orthorhombic Ta2 W3 (010) [Fmmm], 9.1 Å thick by PBEsol → surface energy 3.14 J/m2
ScInN2 [P4/mmm], (110) surface, 11.4 Å film by PET-MAD-S 1.6 (machine-learned potential) → surface energy 1.13 J/m2
In3Ga2AlP6 [C2], (100) surface, 18.0 Å film by PBEsol → surface energy 0.75 J/m2
monoclinic Cu3 In1 O2 (100) [P2], 9.1 Å thick by SevenNet-l3i5 (machine-learned potential) → surface energy 0.41 J/m2
fluorite cadmium fluoride (110) [Fm-3m], 9.7 Å thick by PET-OMAD-S (machine-learned potential) → surface energy 0.61 J/m2
L11 PtCu [R-3m], (10-10) surface, 6.3 Å film by vdW-DF-C09 (remark: doubtful: it includes the strain energy of another functional's geometry) → surface energy 2.54 J/m2
bridgmanite (MgSiO3) [Pnma], (001) surface, 7.1 Å film by rigid-ion Morse (force field) → surface energy 1.85 J/m2
orthorhombic Nb1 Si4 Ti1 (110) [F222], 4.1 Å thick by PBE (remark: doubtful: it includes the strain energy of another functional's geometry) → surface energy 2.09 J/m2